Calculated properties

amorphous InGaZnO4 (cooled at 3 K/ps), O atom (bonded to 1 In and 2 Zn at 1.87 to 2.09 Å), defect-free, quenched sample 5
functional: r2SCAN with semicore states
remark: such values missed their lab check; a learned potential made the glass
¹⁷O quadrupolar coupling constant C_Q: 4.88 MHz